Simulation summary

amorphous In-Ga-O with In:Ga = 2:1, O atom (neighbours Ga at 1.91 Å (which has 5 O), In at 2.04 Å (5 O), In at 2.07 Å (5 O); 3.92 Å from the defect) at an O vacancy (charge +2; the missing O was bonded to 3 In and 1 Ga; nearest metals Ga at 1.8 Å, In at 2.1 Å, In at 2.1 Å, In at 2.6 Å and Ga at 3.8 Å) by HSE06 on r²SCAN geometries (remark: such values missed their lab check; a learned potential made the glass; includes a lasting rearrangement of the glass) → C_Q (e²qQ/h) of ¹⁷O 5.37 MHz, η_Q 0.72
p(2×2)-O/Ir(111) (0.25 ML, fcc hollow), surface Ir atom (bonded to 9 Ir, and to N of the adsorbate; 1.2 Å below the adsorbate-free surface's top heavy atom) beside reacted SiH2(NMe2)2 (split into C4H12N2Si (on Ir and O), H (on O) and H (on Ir)), surface coverage 0.98 nm⁻² by r²SCAN ΔSCF on r²SCAN+rVV10 geometries (remark: its lab check passed, but had no case like this; other products may be lower) → E_B(Ir 4f7/2) (E_F = 0, calibrated to one experimental line) 60.75 eV, ΔE_B(Ir 4f7/2) relative to the substrate line -0.06 eV, initial-state contribution to the Ir 4f7/2 core-level shift relative to the substrate peak -0.15 eV, Ir 4f7/2 XPS shift due to final-state effects, measured from the substrate's own peak 0.09 eV
ZnO(101̄0) (wurtzite, clean surface), surface O atom (bonded to 3 Zn, and to Al of the adsorbate; 0.1 Å above the adsorbate-free surface's top heavy atom; one of 2 alike) beside the adsorbed product of the step AlMe3 → AlMe2* + Me*, surface coverage 0.75 nm⁻² by r²SCAN+rVV10 (remark: the product may have lower forms) → shortest O–Zn bond 1.99 Å, d_max(O–Zn) 2.16 Å, r(O_surf–Al_ads) 1.84 Å
gaseous SiI(NMe2)2, name: bis(dimethylamido)iodosilicon by G0W0@ωB97X-D3(BJ)//ωB97X-D3(BJ) (remark: not checked against measurements) → IE of occupied level 19, numbered from the top with degenerate levels merged 20.5 eV, IE of occupied level 20, numbered from the top with degenerate levels merged 20.8 eV, IE of occupied level 21, numbered from the top with degenerate levels merged 20.9 eV, IE of occupied level 22, numbered from the top with degenerate levels merged 23.1 eV, IE of occupied level 23, numbered from the top with degenerate levels merged 27.8 eV, IE of occupied level 24, numbered from the top with degenerate levels merged 28.2 eV
In-Ga-Zn oxide (amorphous, 1:2:1 metal atomic ratio), H atom (of a hydroxyl; nearest O at 0.967 and 2.52 Å; its O has Zn at 1.93 Å (which has 6 O), Zn at 2.02 Å (5 O)) at interstitial H (charge -1; as a hydroxyl; nearest metals Zn at 2.3 Å, Zn at 2.4 Å, Zn at 2.6 Å, Ga at 2.8 Å and Ga at 3.5 Å) by HSE06 on r²SCAN geometries (remark: such values missed their lab check, which had only other elements; a learned potential made the glass; metals trap two of the electrons, and in HSE06 such forms are almost never as stable as charge +1; includes a lasting rearrangement of the glass) → NQCC C_Q for ²H 0.302 MHz, η_Q 0.06
Si₃H₈* → SiH₃SiH₂* + SiH₃* on Si-terminated NiSi₂(111) with 5.2 CH₂CHCH₂ nm⁻² preadsorbed, slab cell with a surface area of 1.15 nm² by optB88-vdW//rev-vdW-DF2 (remark: not checked against measurements; the surface itself rearranges; the layer rearranges into a higher form than its reference, and a lower one may exist; the layer has a lower arrangement that the search missed; the search may have missed a lower arrangement of the layer) → surface reaction energy ΔE, each adsorbate in its own cell 0.49 eV
ordered Hf₀.₅Zr₀.₅O₂ (Pc), nearest-neighbor Y_Zr–Hᵢ pair, μ_tot(q = -1) = 1 μB, μ_tot(q = -2) = 0 μB, q = -1 in a metastable atomic configuration by HISS (remark: one charge is never the lowest (negative U); such values missed their lab check) → vertical emission energy for recombination of a conduction band electron with the defect in charge state -1 0.83 eV, vertical photoionization energy for electron emission from charge state -2 5.52 eV
Ga₂O₃ (gallium sesquioxide) (R3̄c), corundum-type, [0001] tensile loading, remaining stresses kept at zero by r2SCAN meta-GGA → lateral strain ε_lat parallel to [21̄1̄0] at 1% axial extension -0.2 %, lateral strain ε_lat parallel to [21̄1̄0] at 2.5% axial extension -0.6 %, lateral strain ε_lat parallel to [21̄1̄0] at 5% axial extension -1.1 %, lateral strain ε_lat parallel to [21̄1̄0] at 7.5% axial extension -1.5 %, lateral strain ε_lat parallel to [21̄1̄0] at 10% axial extension -1.9 %